Simulation summary

| compound | case | method | remark | Rice-Wang change in work of separation per solute atom, solute on the Ti fracture surface (negative if embrittling) [eV] |
|---|---|---|---|---|
| F at the coincidence interface of Mo(110) with Ti(0001) | one solute atom per 1.05 nm², matched at 15:14 surface cells, rotated by 0.4°, Ti strained by 1.4% and -0.6% | RPBE | the same calculation in r2SCAN missed its lab check; an idealized interface, with no sites tried inside the Ti; the partner has distorted; a lower, rearranged form isn't counted; the host has moments that may be an artifact | -2.11 |